PBE+D3(BJ) run on CdSn3Cu2O6 (P4mm), -2.25% biaxial strain in the (001) plane finished: strain perpendicular to the (001) plane = 3.076 %
PBE run on WTiO4 (I-4m2), -2% biaxial strain in the (001) plane finished: strain perpendicular to the (001) plane = 0.907 %
PBEsol run on IrO2 (P42/mnm), +1.5% biaxial strain in the (001) plane finished: strain perpendicular to the (001) plane = -1.000 %
PBE run on alpha-cristobalite germanium oxide, +1% biaxial strain in the (001) plane finished: strain perpendicular to the (001) plane = -0.522 %
PBEsol run on Ti2Ru4IrAl3 (P4mm), -1.6% biaxial strain in the (001) plane finished: strain perpendicular to the (001) plane = 1.252 %
PBEsol run on ZrVC2 (P4/mmm), +3% biaxial strain in the (001) plane finished: strain perpendicular to the (001) plane = -1.115 %
rVV10 run on Ni11Ge2Te4 (P4mm), +2% biaxial strain in the (001) plane finished: strain perpendicular to the (001) plane = -2.750 %
PBE+D3(BJ) run on Fe4AsPCl2 (P4mm), +3% biaxial strain in the (001) plane finished: strain perpendicular to the (001) plane = -2.267 %